First-principles data

* monoclinic MgAg2GeSeTe3 (Cm): PET-MAD-S 1.6 (machine-learned potential) lowest optical phonon at the zone centre (negative if imaginary) 36.99 cm⁻¹
* trigonal PtHf2Se6 (P-3m1): optB88-vdW lowest optical phonon at the zone centre (negative if imaginary) -28.12 cm⁻¹
* half-Heusler NiZrGe, (001) biaxial strain, ε = +1.5%: SG4 lowest optical phonon at the zone centre (negative if imaginary) 205.8 cm⁻¹
* trigonal Ga2In2S3Se (P3m1), at p = 1.5 GPa: HSE06+D3 lowest optical phonon at the zone centre (negative if imaginary) 19.56 cm⁻¹